DFT results

According to B2GP-PLYP-D3(BJ)//ωB97X-D3(BJ), the unimolecular decomposition of MgI(NH₂)(g) to Mg(NH₂)(g) and I(g) (remark: not checked against measurements) has a ΔE_diss(0 K) of 3.49 eV.
According to B2GP-PLYP-D3(BJ)//ωB97X-D3(BJ), the gas-phase dissociation RhO(OH) → RhO + OH (remark: not checked against measurements) has a ΔE_diss(0 K) of 3.06 eV.
At the r2SCAN-D4//ωB97X-D3(BJ) level, the gas-phase dissociation SiEtF3 → SiEtF2 + F (remark: not checked against measurements) shows a ΔE_diss(0 K) of 6.87 eV.
At the ωB97M-V//ωB97X-D3(BJ) level, the Ru(CO)₄ + PH₃ dissociation channel of the isolated Ru(CO)₄(PH₃) molecule (remark: not checked against measurements) shows a ΔE_diss(0 K) of 1.20 eV.